| Formula | Space group | Functional | Remark | Result |
|---|---|---|---|---|
| TiAuGa2(111) slab | P4/mmm | RPBE | - | adsorption energy of whole H2 in RPBE -0.22 eV |
| SnNb2O6 | C2/c | DFT (r2SCAN) | - | formation energy -2.59 eV/atom |
| Ta2PtBe2 | P4/mbm | DFT (r2SCAN) | - | magnetic moment 0.00 μB/atom |
| Ca11Fe2N10(011) slab | Cm | DFT (r2SCAN) | may be polar | surface energy 0.87 J/m2 |